First-principles data

Compound	Space group	Case	Theory	Remark	Surface energy γ [J/m²]
(11-20)-oriented In₂PSb surface	P3m1	8.7 Å slab	PET-OMAD-S (machine-learned potential)	-	0.39
wurtzite GaSb	P63mc	(10-10) surface, 3.8 Å film	PET-OMat-S+D3(BJ) (machine-learned potential)	-	0.54
(010)-oriented NiAl₃ surface	P2₁/m	4.3 Å slab	DFT (PBEsol)	-	1.45
(11-20)-oriented GaAlP₂ surface	P3m1	5.8 Å slab	PET-OMat-S (machine-learned potential)	-	0.78
Ni2GeSi	Pmm2	(110) surface, 9.1 Å film	r2SCAN meta-GGA	doubtful: it includes the strain energy of another functional's geometry	0.88
(0001)-oriented WPb₂ surface	P6₂22	5.1 Å slab	PET-OMAD-S (machine-learned potential)	-	0.57
(110)-oriented GeCo surface	Pm-3m	10.4 Å slab	PET-OMat-S (machine-learned potential)	-	0.55
(11-20)-oriented InGaAsSb surface	R3m	6.6 Å slab	DFT-LDA	doubtful: it includes the strain energy of another functional's geometry	0.68
RbAuO	I4/mmm	(110) surface, 7.0 Å film	DFT (PBEsol)	-	0.20
(100)-oriented LiFeAs surface	P4/nmm	3.8 Å slab	DFT (PBE)	-	1.00
(100)-oriented In₃Ga₂As₅ surface	Imm2	8.4 Å slab	WC	doubtful: it includes the strain energy of another functional's geometry	0.61
WGeSi	I4mm	(110) surface, 9.2 Å film	SevenNet-l3i5 (machine-learned potential)	-	1.57
(11-20)-oriented alpha-LiAlO₂ surface	R-3m	5.7 Å slab	DFT (PBE)	-	1.85
(100)-oriented C54 TiGe₂ surface	Fddd	5.0 Å slab	r2SCAN meta-GGA	doubtful: it includes the strain energy of another functional's geometry	1.47
(101)-oriented CoNiSi₄ surface	P4/mmm	12.3 Å slab	DFT (PBEsol)	-	1.56
(110)-oriented zincblende CdSe surface	-	12.9 Å slab	SevenNet-0+D3(BJ) (machine-learned potential)	-	0.45
(100)-oriented Ag₃Sb surface	Pmmn	12.0 Å slab	PW91	doubtful: it includes the strain energy of another functional's geometry	0.40
(001)-oriented B20 NiSi surface	-	6.8 Å slab	DFT (PBEsol)	doubtful: it includes the strain energy of another functional's geometry	1.21
(11-20)-oriented MoRu surface	P-6m2	8.2 Å slab	DFT (PBE)	doubtful: it includes the strain energy of another functional's geometry	2.59
(010)-oriented TaIrSi₂ surface	Pmn2₁	11.2 Å slab	DFT (PBE)	-	1.68
Ti3CuAl2	P2/m	(001) surface, 6.8 Å film	DFT-LDA	doubtful: it includes the strain energy of another functional's geometry	1.98
(100)-oriented K₅Ba₂Sb₃ surface	I4/mmm	11.6 Å slab	DFT (PBEsol)	-	0.32
(100)-oriented ZrCuSi₂ surface	P4/nmm	7.4 Å slab	PET-MAD-S 1.6 (machine-learned potential)	-	1.98
(11-20)-oriented CoCu surface	P-6m2	4.9 Å slab	DFT (PBEsol)	-	2.31